Q: What does r2SCAN+SOC give for Ge$_{7}$Pb (#121)?
A: The density of states within about 0.2 eV of the Fermi energy is 0.023 states/eV per atom.

Task: estimate the BEEF-vdW result for AgGaSrZn (#160).
Answer: density of states within about 0.2 eV of the Fermi energy 0.498 states/eV per atom and average Fermi velocity 5.539 10⁵ m/s

Task: estimate the v2-sregTM result for BaSr3Zn2 (P4mm) (-1% uniaxial strain along [001]).
Answer: density of states within about 0.2 eV of the Fermi energy 0.887 states/eV per atom

Task: estimate the TM result for C$_{4}$HfVW$_{2}$ (#139).
Answer: density of states within about 0.2 eV of the Fermi energy 0.486 states/eV per atom

Task: estimate the rev-vdW-DF2 result for AlB$_{4}$N$_{4}$P (#160) ([11$\bar{2}$0], [1$\bar{1}$00] shear strain component = +2.4%).
Answer: density of states within about 0.2 eV of the Fermi energy 0.026 states/eV per atom

Task: estimate the HSE06 result for F$_{5}$Fr$_{2}$Zn (#123) (remark: doubtful: the average over energy may be far from the value at the Fermi level itself, and can even change the other way).
Answer: density of states within about 0.2 eV of the Fermi energy 0.699 states/eV per atom

Task: estimate the WC result for B$_{2}$Cr$_{3}$V (#42) (ε = +1.6% along [001], all other strain components zero).
Answer: density of states within about 0.2 eV of the Fermi energy 0.837 states/eV per atom

Q: What does N12 give for ZnPtAs (F-43m)?
A: The density of states within about 0.2 eV of the Fermi energy is 0.380 states/eV per atom, the average Fermi velocity is 7.770 10⁵ m/s, the free-carrier plasma energy averaged over all directions is 6.160 eV and the orientation-averaged ρλ product is 10.91 10⁻¹⁶ Ω m².

Q: What does BEEF-vdW give for InLu$_{3}$N (#221) (keeping the Sc$_{3}$InN lattice)?
A: The density of states within about 0.2 eV of the Fermi energy is 0.330 states/eV per atom.

Task: estimate the r2SCAN result for AuGa$_{3}$Sc$_{2}$ (#156).
Answer: density of states within about 0.2 eV of the Fermi energy 0.224 states/eV per atom

Task: estimate the LDA result for Ti4RhCu (P4/mmm).
Answer: density of states within about 0.2 eV of the Fermi energy 0.612 states/eV per atom

Q: What does HSE06 give for Ta2V3 (Fmmm) (at 12 GPa)?
A: The density of states within about 0.2 eV of the Fermi energy is 0.904 states/eV per atom.

Q: What does r2SCAN+SOC give for AgTaCu2 (P-6m2)?
A: The density of states within about 0.2 eV of the Fermi energy is 0.520 states/eV per atom and the average Fermi velocity is 5.369 10⁵ m/s.

Q: What does PBEsol give for AgCaIn$_{2}$ (#160)?
A: The density of states within about 0.2 eV of the Fermi energy is 0.381 states/eV per atom, the average Fermi velocity is 7.549 10⁵ m/s, the G$_{H}$ is 19.35 GPa, the E$_{Hill}$ is 50.82 GPa, the C11 is 89.69 GPa and the C12 is 46.58 GPa.

Task: estimate the HSE06 result for Ag$_{2}$CuRu (#99).
Answer: density of states within about 0.2 eV of the Fermi energy 0.581 states/eV per atom, average Fermi velocity 5.051 10⁵ m/s, G$_{H}$ 39.73 GPa, E$_{Hill}$ 108.9 GPa, Poisson's ratio (Hill) 0.371 and aggregate compressional wave velocity V$_{P}$ 4.288 km/s

Q: What does PBEsol give for MoPt$_{2}$ (#71) (biaxially strained by +1.6% in the (100) plane)?
A: The density of states within about 0.2 eV of the Fermi energy is 0.629 states/eV per atom, the average Fermi velocity is 5.189 10⁵ m/s, the total energy per atom referenced to zero strain is 13.63 meV/atom and the average in-plane stress (σ$_{xx}$ + σ$_{yy}$)/2 (tensile > 0) is 8.990 GPa.